Simulation summary

ordered SiSe0.5S1.5 (C2)
functional: r2SCAN meta-GGA
v_L (polycrystal): 4.530 km/s
v_t (polycrystal): 2.750 km/s
Debye characteristic temperature from elastic data: 316.5 K